| compound | symmetry | system | theory | remark | result |
|---|---|---|---|---|---|
| Ba7Sr5Mo4N16 | P21 | Rh on Mo's site | r²SCAN, against HSE06's band edges | - | donor ionization energy ΔE$_D$ from the conduction band edge 1.81 eV; energy of the defect's acceptor level (E$_{VBM}$ = 0) 2.12 eV; depth of the defect's deepest level from the nearer band edge 1.26 eV |
| Bi$_4$MnFe$_3$O$_{12}$ | P1, no. 1 | - | r2SCAN meta-GGA | with spin-orbit coupling | ΔE vs. competing phases 31 meV atom⁻¹ |
| Ta$_3$Ni$_4$ | I4/mmm, no. 139 | - | r2SCAN meta-GGA | - | net magnetization 0.00 Bohr magnetons per atom |
| TbGaSn$_2$O$_7$ | P2$_1$/c, no. 14 | - | r²SCAN+rVV10 | - | equilibrium crystal shape (ECS) elongation 1.079; flatness of the Wulff construction 1.18; largest {hkl} Wulff area fraction 29 %; average surface energy γ$_{avg}$ of the Wulff particle 1.32 J/m2; nanoparticle formation energy (size 5 nm) -2.197 eV/atom; ECS sphericity 0.91 |
| (100)-oriented MgAl$_2$Se$_4$ surface | I$\bar{4}$, no. 82 | - | r²SCAN+rVV10 | - | E$_{vac}$ − E$_{VBM}$ 6.20 eV |
| B20 CoSi | P2$_1$3, no. 198 | dilute Pb impurity | r2SCAN meta-GGA | - | enthalpy of solution of Pb substituting for Si 3.70 eV; solution energy of Pb on the Si site at saturation 3.70 eV; change in supercell volume on replacing one silicon atom with lead 13.3 Å^3 |
| Mg15Zn9Se16S8 | P1 | no spin | r²SCANh | - | atomic volume 23.7 Å³ per atom |
| (100)-oriented LiPd$_3$Si$_2$ surface | P2$_1$/m, no. 11 | - | r2SCAN meta-GGA | - | WF 3.47 eV |